Q: What does DFT-r2SCAN give for Li7In (space group Fm-3m)?
A: The density is 1.77 g/cc, the decomposition energy ΔEd (compound minus competing phases) is 24 meV per atom, the atomisation energy per atom is 1.82 eV/atom and the DOS at EF is 0.45 per eV per atom.

Q: What does r2SCAN+rVV10 give for Sn2SeCl2 (space group P-3m1)?
A: The density is 4.54 g/cc, the decomposition energy ΔEd (compound minus competing phases) is 93 meV per atom and the atomisation energy per atom is 3.28 eV/atom.

Task: estimate the DFT-r2SCAN result for PdAgCd2 (space group Fm-3m).
Answer: density 10.27 g/cc, decomposition energy ΔEd (compound minus competing phases) 2 meV per atom, atomisation energy per atom 2.54 eV/atom and DOS at EF 0.29 per eV per atom

Q: What does DFT-r2SCAN give for VReO6 (space group P1)?
A: The density is 5.32 g/cc and the atomisation energy per atom is 5.63 eV/atom.